DFT results

When a (11-20) film of YIr2O6 (about 10 Å thick (on the ordered crystal's own axes)) is calculated with r²SCAN (remark: not the ground state; doubtful), the VBM depth below vacuum is 5.55 eV. We ran r²SCAN+D3(BJ)-ATM on an atomically thin sheet of ordered GaSe0.5S0.5 and found that its VBM depth below vacuum is 6.22 eV. We ran HSE06 on ordered In0.6Al0.4Sb(100) surface in Imm2 (film thickness 6.8 Å) and found that its VBM depth below vacuum is 5.10 eV. We ran r²SCAN on CdSnO3(11-20) surface in R3c (film thickness 8.3 Å) and found that its VBM depth below vacuum is 6.74 eV. We ran HISS on BeGeN2(100) surface in Pna2_1 (film thickness 10.3 Å) and found that its VBM depth below vacuum is 6.60 eV. We ran r²SCAN+rVV10 on In3AsS3(010) surface in Cm (film thickness 6.1 Å) and found that its VBM depth below vacuum is 5.71 eV. We ran LDA on ordered Ga0.6Al0.4P(100) surface in C2 (film thickness 8.6 Å) and found that its VBM depth below vacuum is 4.89 eV. When an atomically thin sheet of ordered Sb2S1.5Se1.5 in Pmc2_1 (layer number N = 1) is calculated with LDA (remark: doubtful), the VBM depth below vacuum is 5.63 eV.